{"compound": "RbLi4Cu3F12", "space_group": "Im-3", "method": "HSE06", "computed Eg [eV]": 0.48}
{"compound": "CuFeIrO6", "space_group": "C2/c", "system": "Mössbauer signal from 193Ir nuclei", "method": "r2SCAN", "quadrupole splitting ΔEQ of Ir [mm/s]": 2.27, "Vzz at the Ir nucleus [×10²¹ V/m²]": 13.9, "asymmetry parameter η of the Ir EFG tensor": 0.60}
{"compound": "Ba2SrTeO6", "space_group": "R-3", "system": "La-on-Ba substitution (La_Ba), at the allowed chemical potentials that minimize its formation energy", "method": "r2SCAN with HSE06 band edges", "midgap formation energy [eV]": 0.63}
{"compound": "Sr2AuZnSn2", "space_group": "P-6m2", "system": "Mössbauer signal from 197Au nuclei", "method": "r2SCAN", "quadrupole splitting ΔEQ of Au [mm/s]": 2.82, "Vzz at the Au nucleus [×10²¹ V/m²]": 26.6, "asymmetry parameter η of the Au EFG tensor": 0.00}
{"compound": "Sr2CoNbO6", "space_group": "Fm-3m", "system": "T/K = 600", "method": "r2SCAN+U", "κL [W m-1 K-1]": 4.1, "phonon thermal conductivity of the isotopically pure crystal [W m-1 K-1]": 4.1, "lattice thermal conductivity κL for 100 nm grains [W m-1 K-1]": 3.8, "phonon thermal diffusivity [mm²/s]": 1.3, "anharmonic linewidth/frequency (heat-capacity-weighted, %)": 4.6, "cubic anharmonic force as a percentage of the harmonic force at classical thermal displacements": 18}
{"compound": "CuCoPtS4", "space_group": "Imma", "method": "HSE06 with spin–orbit coupling", "σa/τ (undoped, 600 K) [×10¹⁸ per Ω m s]": 0.00013, "σa/τ (undoped, 900 K) [×10¹⁸ per Ω m s]": 0.011, "intrinsic b-axis conductivity per unit relaxation time (σb/τ) at T = 600 K [×10¹⁸ per Ω m s]": 0.00012, "intrinsic b-axis conductivity per unit relaxation time (σb/τ) at T = 900 K [×10¹⁸ per Ω m s]": 0.011, "intrinsic σ/τ along c at 600 K [×10¹⁸ per Ω m s]": 0.00011, "intrinsic σ/τ along c at 900 K [×10¹⁸ per Ω m s]": 0.010}
{"compound": "monoclinic zirconium(IV) oxide", "space_group": "P21/c", "system": "Ge-on-Zr substitution paired with a Cl-on-O substitution (Ge_Zr–Cl_O)", "method": "HSE06", "E_bind for Fermi level at the conduction band minimum (positive if bound) [eV]": 0.50}
{"compound": "HfPdAu", "space_group": "Cmmm", "system": "Mössbauer signal from 197Au nuclei", "method": "r2SCAN", "quadrupole splitting ΔEQ of Au [mm/s]": -1.04, "Vzz at the Au nucleus [×10²¹ V/m²]": -9.43, "asymmetry parameter η of the Au EFG tensor": 0.50}
{"compound": "Pd2PtAgAu4", "space_group": "P4/mmm", "system": "197Au Mössbauer spectrum", "method": "r2SCAN", "quadrupole splitting ΔEQ of Au [mm/s]": 0.49, "Vzz at the Au nucleus [×10²¹ V/m²]": 4.11, "asymmetry parameter η of the Au EFG tensor": 0.84}
{"compound": "Nb6MnIn", "space_group": "Pm-3", "method": "r2SCAN", "mean spins by Hirshfeld partitioning (Mn) [μB]": 3.19}
{"compound": "NaMgIrO4", "space_group": "Imma", "system": "Mössbauer signal from 193Ir nuclei", "method": "r2SCAN", "quadrupole splitting ΔEQ of Ir [mm/s]": 1.41, "Vzz at the Ir nucleus [×10²¹ V/m²]": 8.59, "asymmetry parameter η of the Ir EFG tensor": 0.65}
{"compound": "Ba5Si2Sb", "space_group": "I4/mcm", "method": "r2SCAN", "first-neighbor distance r(Si–Si) [Å]": 2.53, "shortest Ba–Si distance [Å]": 3.39, "shortest Ba–Sb distance [Å]": 3.70}